Compound  Symmetry  Theory  Remark  Photon energy at which the direct absorption coefficient reaches 1 μm⁻¹ [eV]  Theoretical energy difference ΔE (absorption onset minus band gap) [eV]  Photon energy at which the direct absorption coefficient reaches 10 μm⁻¹ [eV]  589 nm absorption coefficient due to k-conserving transitions [per μm]  Ideal PCE at 0.5 μm absorber thickness (direct transitions only) [%]
(H₃O)₂SnCl₆·8H₂O  P2₁/c, No. 14  r²SCAN+rVV10 shifted to the HSE06 gap  -  4.94  0.28  5.19  0.00  0.0
C₁₁H₇ClN₄O  P-1, No. 2  r²SCAN+rVV10 shifted to the HSE06 gap  -  3.34  0.04  3.38  0.00  2.0
C₁₅H₁₀N₂OS  P-1, No. 2  r²SCAN+rVV10 shifted to the HSE06 gap  -  3.08  0.01  3.17  0.00  3.6
SrMnSi₄O₁₀  P4/ncc, No. 130  r²SCAN+U shifted to the HSE06 gap  -  6.05  2.31  7.85  0.00  0.0
C16H16N2O4Se  C2/c  r²SCAN+rVV10 shifted to the HSE06 gap  -  3.29  0.53  3.32  0.00  2.8
Rb₂CeErSe₄  P2/m, No. 10  r²SCAN+rVV10 shifted to the HSE06 gap  4f levels left out  2.99  0.15  4.86  0.00  3.0
Sr₂EuSbO₆  R-3, No. 148  r²SCAN shifted to the HSE06 gap  -  3.86  0.22  4.07  0.00  0.2
BaSi₆N₈  Imm2, No. 44  r²SCAN shifted to the HSE06 gap  -  4.94  0.42  5.62  0.00  0.0
Ag₂Pd(NO₂)₄  P2₁/c, No. 14  r²SCAN shifted to the HSE06 gap  -  3.60  0.07  3.88  0.00  0.9
RbSbTeO₆  P312, No. 149  r²SCAN shifted to the HSE06 gap  -  5.24  0.66  5.46  0.00  0.0
AlSnO(BO₃)  Pnma, No. 62  r²SCAN shifted to the HSE06 gap  -  4.01  0.35  4.12  0.00  0.1
C₁₄H₁₈Cl₂N₂O₂  P-1, No. 2  r²SCAN+rVV10 shifted to the HSE06 gap  -  4.49  0.19  4.50  0.00  0.0